First-principles data

1. CaB₂S₄ (Cc, #9), neutral B-on-S antisite (site 2 of 4), 42 atoms per supercell: GGA-PBEsol total spin magnetic moment of the cell 1 μB